Calculated properties

We ran PBEsol on orthorhombic NbVTi2Si4 (Pmmm, No. 47) and found that its volume is 14.1 A^3/atom.

We ran PBE+U on orthorhombic Na3PtMnO4 (Cmcm, No. 63) and found that its lattice parameter a is 5.799 Å, its cell length b is 8.202 Å and its unit-cell edge length c is 10.97 Å.